First-principles data

monoclinic CrFeLi2O4 (space group C2/m) | hybrid DFT (HSE06) | computed band gap Eg 2.58 eV